First-principles data

According to r2SCAN meta-GGA, PtRhNiAl₃ (space group P4mm) has a DOS near E_F (about ±0.2 eV) of 0.340 states/eV per atom.

At the r2SCAN meta-GGA level, PtB (space group I4/mmm) (shear strain of +5.4% between the [110] and [001] directions) shows a DOS near E_F (about ±0.2 eV) of 0.093 states/eV per atom, an E_strain of 7.518 meV atom⁻¹ and a shear stress τ of 3.253 GPa.

According to DFT (PBEsol), TiNb₆In (space group Amm2) (pressure: 1.5 GPa) has a DOS near E_F (about ±0.2 eV) of 0.916 states/eV per atom.

According to HSE06 hybrid DFT, La₂Pt₅Si₂ (space group P4/mmm) has a DOS near E_F (about ±0.2 eV) of 0.312 states/eV per atom.

At the DFT-LDA level, VSe (space group P6₃/mmc) (+2.4% [11̄00] uniaxial strain, lateral dimensions fixed) (remark: not the ground state) shows a DOS near E_F (about ±0.2 eV) of 1.081 states/eV per atom, an average band velocity magnitude at E_F of 2.180 10⁵ m/s, a spin polarization around the Fermi energy of 63.26 % and a maximum site-projected spin moment of 2.818 Bohr magnetons.

At the r2SCAN meta-GGA level, Ti3NbAl2N2 (space group P3m1) shows a DOS near E_F (about ±0.2 eV) of 0.442 states/eV per atom.

According to DFT (PBEsol), Fe₆AlGe (space group P6̄m2) (moments aligned ferromagnetically) has a DOS near E_F (about ±0.2 eV) of 0.724 states/eV per atom, a spin polarization around the Fermi energy of -16.91 %, an isotropic shear modulus μ (Hill approximation) of 72.29 GPa, a Young's modulus (Voigt–Reuss–Hill average) of 191.5 GPa, a c11 of 281.0 GPa and a c12 of 148.3 GPa.

At the r2SCAN+rVV10 level, Hf2ZrVN4 (space group Pmmm) shows a DOS near E_F (about ±0.2 eV) of 0.270 states/eV per atom, a spin polarization around the Fermi energy of -4.56 % and a maximum site-projected spin moment of 2.084 Bohr magnetons.

At the TM level, BaSnBi₂ (space group Cmcm) shows a DOS near E_F (about ±0.2 eV) of 0.463 states/eV per atom.

According to SCAN+rVV10, a two-dimensional crystal of Ge₂S₃Te (ε_biax = -1.6% in plane) has a DOS near E_F (about ±0.2 eV) of 0.229 states/eV per atom.

At the r2SCAN meta-GGA level, V₅Pd₂ (space group I4/mmm) shows a DOS near E_F (about ±0.2 eV) of 0.945 states/eV per atom.

At the DFT-LDA level, BaVO₃ (space group Pm3̄m) (+3% [111] uniaxial strain, lateral dimensions fixed) shows a DOS near E_F (about ±0.2 eV) of 0.349 states/eV per atom.

According to r2SCAN meta-GGA, V₂Pt₃ (space group Immm) (biaxially strained by +1.5% in the (100) plane) has a DOS near E_F (about ±0.2 eV) of 0.791 states/eV per atom, an E_strain of 10.71 meV atom⁻¹ and a half-trace of the in-plane stress tensor (compression negative) of 7.790 GPa.

At the TM level, PtSn4-type IrSn₄ shows a DOS near E_F (about ±0.2 eV) of 0.383 states/eV per atom.

According to DFT (PBEsol), Cu₇Cd (space group Fm3̄m) has a DOS near E_F (about ±0.2 eV) of 0.312 states/eV per atom, an isotropic shear modulus μ (Hill approximation) of 40.05 GPa, a Young's modulus (Voigt–Reuss–Hill average) of 110.1 GPa, a c11 of 171.3 GPa, a c12 of 134.9 GPa and a c44 of 67.34 GPa.

At the HISS+SOC level, Sc2AuIn (space group P4/mmm) shows a DOS near E_F (about ±0.2 eV) of 0.427 states/eV per atom and an average band velocity magnitude at E_F of 5.730 10⁵ m/s.

At the r2SCAN meta-GGA level, CoAl2Ge2 (space group C2/m) shows a DOS near E_F (about ±0.2 eV) of 0.318 states/eV per atom.

According to r2SCAN meta-GGA, Ta₃W₂Mo₃ (space group Immm) (+2.4% [010] uniaxial strain, lateral dimensions fixed) has a DOS near E_F (about ±0.2 eV) of 0.469 states/eV per atom, an E_strain of 10.96 meV atom⁻¹ and a uniaxial stress σ (positive in tension) of 8.586 GPa.

At the TPSS level, CaScAl₆ (space group P4/mmm) shows a DOS near E_F (about ±0.2 eV) of 0.349 states/eV per atom.

At the r2SCAN meta-GGA level, CdMg₅ (space group P6̄2m) shows a DOS near E_F (about ±0.2 eV) of 0.332 states/eV per atom.

According to r2SCAN+SOC, CoFeAs (space group F4̄3m) (remark: doubtful) has a DOS near E_F (about ±0.2 eV) of 1.377 states/eV per atom, a maximum site-projected spin moment of 2.623 Bohr magnetons and a maximum magnitude of the site-projected orbital moment of 0.069 Bohr magnetons.

According to r2SCAN meta-GGA, YFe₂GeP (space group I4mm) has a DOS near E_F (about ±0.2 eV) of 0.517 states/eV per atom.

At the PBEsol+D3(BJ) level, NaAlSi (space group P4/nmm) shows a DOS near E_F (about ±0.2 eV) of 0.151 states/eV per atom.

At the r2SCAN meta-GGA level, MgZrCo₂ (space group Fm3̄m) shows a DOS near E_F (about ±0.2 eV) of 0.297 states/eV per atom and an average band velocity magnitude at E_F of 3.338 10⁵ m/s.